Computed values

1. Si-I, Br_i diffusion, path: the lowest for long-range travel, charge +1: HSE (remark: a change of spin could lower the barrier) Em 1.75 eV
2. H2O2 + Ge(OH)4 reaction yielding H2O + Ge(OH)3(OOH) in water, un-ionized molecules at 1 M in pure water, without explicit solvation: ωB97M-V/SMD//B3LYP-D4 (remark: checked against only a few measurements) Gibbs free energy of reaction at 25 °C 21.4 kJ/mol, electronic energy of reaction 11.9 kJ/mol